Calculations on LiCuO (I4/mmm, #139) (temperature: 300, carriers: holes, doping: 19) with r²SCAN yield a p-type power factor anisotropy at room temperature (AMSET, best-axis peak over worst-axis value at the same doping) of 3.0, a ZT_max (p-type, T = 300 K, κ_ph assumed) of 0.08, a hole deformation potential of 0.6 eV, an electronic dielectric constant supplied to AMSET of 5.5, a static dielectric constant used in AMSET of 7.9 and a ħω_po of 66 meV. Calculations on InAlO3 (P6_3/mmc, #194) (temperature: 300, carriers: holes, doping: 19) with r²SCAN yield a p-type power factor anisotropy at room temperature (AMSET, best-axis peak over worst-axis value at the same doping) of 2.2, a ZT_max (p-type, T = 300 K, κ_ph assumed) of 0.29, a hole deformation potential of 1.1 eV, an electronic dielectric constant supplied to AMSET of 3.6 and a static dielectric constant used in AMSET of 9.9.